Computed values

Within HSE06, monoclinic CdAg$_2$SiSeTe$_3$(010) surface in Cm, no. 8 (4.4 Å film) is found to have an E$_{vac}$ − E$_{CBM}$ of 3.15 eV. Within PBEsol, a slab cut parallel to the (110) plane of SnCaO$_3$ (about 12 Å thick (on the ordered crystal's own axes), with Ba for the outermost Ca) (remark: doubtful: the cells may differ in a second way, such as a distortion that only some of them made, so their differences needn't come from the stated change) is found to have an E$_{vac}$ − E$_{CBM}$ of 2.49 eV.